First-principles data

| Crystal | Case | Functional | Remark | Initial-state O 1s binding-energy shift (relative to its element's mean in the defect-free film) [eV] | Initial-state O 1s binding-energy shift (relative to the same atom without the defect) [eV] |
|---|---|---|---|---|---|
| In-Ga-Zn oxide (amorphous, 1:3:6 metal atomic ratio) | O atom (bonded to 1 In and 3 Zn; 2.98 Å from the defect) at two interstitial H from a split H2 (charge 0; as one H on metal and a hydroxyl; the metals nearest to either H are Zn at 1.7 Å, Zn at 1.8 Å, Ga at 2.3 Å, Zn at 2.5 Å and In at 2.7 Å) | DFT (r2SCAN) | not checked against measurements; a learned potential made the glass; with the core hole its sign may differ | -0.06 | 0.53 |
| a-In-Ga-O (cation ratio In:Ga = 3:1) | O atom (bonded to 3 Ga; to 4 Ga without the defect; 3.72 Å from the defect) at interstitial H (charge -1; as a hydroxyl; nearest metals Ga at 2.4 Å, In at 2.6 Å, In at 2.7 Å, In at 2.8 Å and In at 2.9 Å) | DFT (r2SCAN) | not checked against measurements; a learned potential made the glass; metals trap two of the electrons, and in HSE06 such forms are almost never as stable as charge +1; includes a lasting rearrangement of the glass; without the cell's charged background, about 0.2 eV higher per unit of positive charge; with the core hole its sign may differ | 0.32 | 0.13 |
| In-Ga-Zn oxide (amorphous, 4:1:1 metal atomic ratio) | O atom (of a hydroxyl; neighbours Ga at 1.91 Å (which has 4 O), In at 2.28 Å (5 O), In at 2.61 Å (6 O); H at 0.970 Å; 0.97 Å from the defect) at interstitial H (charge -1; as a hydroxyl; nearest metals Ga at 2.4 Å, In at 2.7 Å, In at 2.7 Å, In at 2.9 Å and In at 3.1 Å) | DFT (r2SCAN) | not checked against measurements; a learned potential made the glass; metals trap two of the electrons, and in HSE06 such forms are almost never as stable as charge +1; includes a lasting rearrangement of the glass; without the cell's charged background, about 0.2 eV higher per unit of positive charge; with the core hole its sign may differ | 1.82 | 1.33 |
| In-Ga-Zn oxide (amorphous, 1:1:2 metal atomic ratio) | O atom (bonded to 3 In and 1 Zn; 3.77 Å from the defect) at interstitial H (charge +1; as a hydroxyl; nearest metals Ga at 2.5 Å, Zn at 2.6 Å, Ga at 2.7 Å, In at 2.7 Å and In at 2.8 Å) | DFT (r2SCAN) | not checked against measurements; a learned potential made the glass; includes a lasting rearrangement of the glass; without the cell's charged background, about 0.2 eV higher per unit of positive charge; with the core hole its sign may differ | -0.03 | 0.21 |
| amorphous In-Ga-Zn oxide (In:Ga:Zn = 3:1:1) | O atom (bonded to 2 In, 1 Ga and 1 Zn; 3.56 Å from the defect) at an O vacancy with one H 2.8 Å away (charge -1; as H on metal; the missing O was bonded to 3 In; the metals nearest to the vacant site are In at 1.6 Å, In at 1.8 Å, In at 2.3 Å, In at 3.2 Å and Ga at 3.6 Å) | DFT (r2SCAN) | not checked against measurements; a learned potential made the glass; it may ionize in a larger cell; metals trap two of the electrons, and in HSE06 such forms are almost never as stable as charge +1; without the cell's charged background, about 0.2 eV higher per unit of positive charge; with the core hole its sign may differ | 0.27 | -0.16 |
| a-In-Ga-O (cation ratio In:Ga = 1:2) | O atom (bonded to 1 In and 2 Ga; 2.85 Å from the defect) at interstitial H (charge +1; as a hydroxyl; nearest metals Ga at 2.5 Å, Ga at 2.6 Å, Ga at 2.8 Å, Ga at 2.9 Å and In at 3.1 Å) | DFT (r2SCAN) | not checked against measurements; a learned potential made the glass; includes a lasting rearrangement of the glass; without the cell's charged background, about 0.2 eV higher per unit of positive charge; with the core hole its sign may differ | -0.58 | 0.28 |
| a-Ga-Zn-O (cation ratio Ga:Zn = 1:2) | O atom (bonded to 4 Zn; to 1 Ga and 2 Zn without the defect; 3.64 Å from the defect) at interstitial H (charge -1; as a hydroxyl; nearest metals Ga at 2.4 Å, Ga at 2.5 Å, Zn at 2.8 Å, Ga at 2.8 Å and Zn at 3.3 Å) | DFT (r2SCAN) | not checked against measurements; a learned potential made the glass; it may ionize in a larger cell; metals trap two of the electrons, and in HSE06 such forms are almost never as stable as charge +1; includes a lasting rearrangement of the glass; without the cell's charged background, about 0.2 eV higher per unit of positive charge; with the core hole its sign may differ | -0.44 | 0.42 |
| a-In-Zn-O (cation ratio In:Zn = 2:1) | O atom (bonded to 2 In and 2 Zn; to 2 In and 1 Zn without the defect; 1.58 Å from the defect) at an O vacancy (charge +2; the missing O was bonded to 2 In and 1 Zn; nearest metals Zn at 1.5 Å, In at 2.1 Å, Zn at 2.7 Å, In at 2.9 Å and Zn at 3.1 Å) | DFT (r2SCAN) | not checked against measurements; a learned potential made the glass; without the cell's charged background, about 0.2 eV higher per unit of positive charge; with the core hole its sign may differ | -0.22 | -0.06 |
| a-In-Ga-O (cation ratio In:Ga = 1:1) | O atom (bonded to 3 In; 3.12 Å from the defect) at an O vacancy holding one H (charge +1; as H on metal; the missing O was bonded to 2 In and 1 Ga; nearest metals Ga at 1.7 Å, In at 2.2 Å, In at 2.3 Å, In at 3.6 Å and In at 3.7 Å) | DFT (r2SCAN) | not checked against measurements; a learned potential made the glass; without the cell's charged background, about 0.2 eV higher per unit of positive charge; with the core hole its sign may differ | -0.30 | -0.01 |
| a-Ga-Zn-O (cation ratio Ga:Zn = 1:1) | O atom (bonded to 2 Ga and 2 Zn; to 2 Ga and 1 Zn without the defect; 3.39 Å from the defect) at an O vacancy holding one H (charge -1; as H on metal; the missing O was bonded to 2 Ga and 1 Zn; nearest metals Ga at 1.2 Å, Ga at 1.8 Å, Zn at 2.1 Å, Ga at 3.4 Å and Ga at 3.7 Å) | DFT (r2SCAN) | not checked against measurements; a learned potential made the glass; metals trap two of the electrons; without the cell's charged background, about 0.2 eV higher per unit of positive charge; with the core hole its sign may differ | 0.10 | -0.13 |
| In-Ga-Zn oxide (amorphous, 5:1:6 metal atomic ratio) | O atom (bonded to 2 In and 1 Zn; 3.71 Å from the defect) at interstitial H (charge +1; as a hydroxyl; nearest metals Zn at 2.4 Å, Zn at 2.4 Å, In at 2.6 Å, Ga at 2.7 Å and In at 2.9 Å) | DFT (r2SCAN) | not checked against measurements; a learned potential made the glass; without the cell's charged background, about 0.2 eV higher per unit of positive charge; with the core hole its sign may differ | 0.04 | 0.10 |
| In-Ga-Zn oxide (amorphous, 1:1:4 metal atomic ratio) | O atom (bonded to 4 Zn; 3.71 Å from the defect) at an O vacancy holding one H (charge +1; as H on metal; the missing O was bonded to 1 Ga and 2 Zn; nearest metals Ga at 1.8 Å, Zn at 2.1 Å, Zn at 2.8 Å, Zn at 3.2 Å and Zn at 3.3 Å) | DFT (r2SCAN) | not checked against measurements; a learned potential made the glass; without the cell's charged background, about 0.2 eV higher per unit of positive charge; with the core hole its sign may differ | 0.27 | 0.06 |
| a-In-Zn-O (cation ratio In:Zn = 1:5) | O atom (bonded to 1 In and 2 Zn; to 1 In and 3 Zn without the defect; 2.26 Å from the defect) at an O vacancy holding one H (charge +1; as H on metal; the missing O was bonded to 1 In and 3 Zn; nearest metals Zn at 2.1 Å, Zn at 2.2 Å, Zn at 2.4 Å, In at 2.4 Å and Zn at 3.1 Å) | DFT (r2SCAN) | not checked against measurements; a learned potential made the glass; without the cell's charged background, about 0.2 eV higher per unit of positive charge; with the core hole its sign may differ | 0.01 | 0.05 |
| In-Ga-Zn oxide (amorphous, 2:1:3 metal atomic ratio) | O atom (bonded to 2 In and 2 Zn; 2.96 Å from the defect) at an O vacancy holding one H (charge -1; as H on metal; the missing O was bonded to 1 In, 1 Ga and 1 Zn; nearest metals Zn at 1.7 Å, Ga at 1.7 Å, In at 2.3 Å, In at 2.8 Å and Zn at 3.2 Å) | DFT (r2SCAN) | not checked against measurements; a learned potential made the glass; it may ionize in a larger cell; metals trap two of the electrons, and in HSE06 such forms are almost never as stable as charge +1; without the cell's charged background, about 0.2 eV higher per unit of positive charge; with the core hole its sign may differ | 0.27 | 0.11 |
| a-Ga-Zn-O (cation ratio Ga:Zn = 2:1) | O atom (bonded to 2 Ga and 1 Zn; 3.54 Å from the defect) at interstitial H (charge +1; as a hydroxyl; nearest metals Ga at 2.4 Å, Zn at 2.5 Å, Zn at 2.6 Å, Ga at 2.7 Å and Ga at 3.0 Å) | DFT (r2SCAN) | not checked against measurements; a learned potential made the glass; includes a lasting rearrangement of the glass; without the cell's charged background, about 0.2 eV higher per unit of positive charge; with the core hole its sign may differ | -0.90 | -0.80 |
| In-Ga-Zn oxide (amorphous, 2:3:1 metal atomic ratio) | O atom (bonded to 1 In and 2 Ga; 2.99 Å from the defect) at interstitial H (charge -1; as H on metal; nearest metals In at 1.9 Å, In at 1.9 Å, In at 2.8 Å, Ga at 3.0 Å and Ga at 3.1 Å) | DFT (r2SCAN) | not checked against measurements; a learned potential made the glass; usually not the lowest form at this charge; includes a lasting rearrangement of the glass; without the cell's charged background, about 0.2 eV higher per unit of positive charge; with the core hole its sign may differ | -0.36 | -0.10 |
| amorphous In-Ga-Zn oxide (In:Ga:Zn = 3:2:1) | O atom (bonded to 1 Ga and 2 Zn; 3.37 Å from the defect) at an O vacancy (charge +2; the missing O was bonded to 2 In, 1 Ga and 1 Zn; nearest metals In at 2.4 Å, In at 2.5 Å, Ga at 2.6 Å, Zn at 2.9 Å and Zn at 3.0 Å) | DFT (r2SCAN) | not checked against measurements; a learned potential made the glass; without the cell's charged background, about 0.2 eV higher per unit of positive charge; with the core hole its sign may differ | -0.40 | 0.03 |
| a-In-Ga-O (cation ratio In:Ga = 1:5) | O atom (bonded to 3 Ga; 3.79 Å from the defect) at interstitial H (charge +1; as a hydroxyl; nearest metals Ga at 2.4 Å, Ga at 2.5 Å, Ga at 2.7 Å, Ga at 2.7 Å and In at 3.5 Å) | DFT (r2SCAN) | not checked against measurements; a learned potential made the glass; includes a lasting rearrangement of the glass; without the cell's charged background, about 0.2 eV higher per unit of positive charge; with the core hole its sign may differ | -0.18 | -0.01 |
| amorphous Ga2O3 | O atom (bonded to 3 Ga; 3.42 Å from the defect) at an O vacancy (charge +2; the missing O was bonded to 3 Ga; nearest metals Ga at 2.3 Å, Ga at 2.3 Å, Ga at 2.5 Å, Ga at 3.1 Å and Ga at 3.1 Å) | DFT (r2SCAN) | not checked against measurements; a learned potential made the glass; without the cell's charged background, about 0.2 eV higher per unit of positive charge; with the core hole its sign may differ | 0.31 | 0.69 |
| a-Ga-Zn-O (cation ratio Ga:Zn = 1:5) | O atom (bonded to 4 Zn; 3.27 Å from the defect) at an O vacancy (charge +2; the missing O was bonded to 2 Ga and 1 Zn; nearest metals Ga at 1.9 Å, Zn at 2.2 Å, Zn at 3.3 Å, Zn at 3.5 Å and Zn at 3.5 Å) | DFT (r2SCAN) | not checked against measurements; a learned potential made the glass; includes a lasting rearrangement of the glass; without the cell's charged background, about 0.2 eV higher per unit of positive charge; with the core hole its sign may differ | 0.22 | 0.06 |
| amorphous Ga-Zn oxide (Ga:Zn = 5:1) | O atom (bonded to 2 Ga and 1 Zn; 3.28 Å from the defect) at interstitial H (charge -1; as a hydroxyl; nearest metals Ga at 2.5 Å, Zn at 2.6 Å, Ga at 2.7 Å, Zn at 2.8 Å and Ga at 3.0 Å) | DFT (r2SCAN) | not checked against measurements; a learned potential made the glass; metals trap two of the electrons; without the cell's charged background, about 0.2 eV higher per unit of positive charge; with the core hole its sign may differ | 0.30 | 0.07 |
| amorphous In-Ga-Zn oxide (In:Ga:Zn = 1:2:1) | O atom (bonded to 1 Ga and 2 Zn; 3.32 Å from the defect) at an O vacancy holding two H (charge 0; as two H on metals; the missing O was bonded to 2 Ga and 1 Zn; nearest metals Zn at 1.7 Å, Ga at 1.9 Å, Ga at 2.1 Å, Ga at 3.1 Å and Zn at 3.3 Å) | DFT (r2SCAN) | not checked against measurements; a learned potential made the glass; with the core hole its sign may differ | -0.29 | 0.13 |
| reduced-density amorphous InGaZnO4 (ρ = 4.75 g cm⁻³) | O atom (bonded to 2 In and 1 Ga; 3.39 Å from the defect) at an O vacancy (charge 0; the missing O was bonded to 2 In and 1 Ga; nearest metals Ga at 1.4 Å, In at 2.0 Å, In at 2.0 Å, Ga at 3.1 Å and Zn at 3.1 Å) | DFT (r2SCAN) | not checked against measurements; a learned potential made the glass; with the core hole its sign may differ | -0.51 | -0.03 |
| amorphous In-Zn oxide (In:Zn = 5:1) | O atom (bonded to 3 In and 1 Zn; 3.43 Å from the defect) at an O vacancy holding two H (charge 0; as two H on metals; the missing O was bonded to 3 In; nearest metals In at 1.8 Å, In at 2.2 Å, In at 2.3 Å, In at 3.1 Å and In at 3.3 Å) | DFT (r2SCAN) | not checked against measurements; a learned potential made the glass; includes a lasting rearrangement of the glass; with the core hole its sign may differ | 0.00 | 0.20 |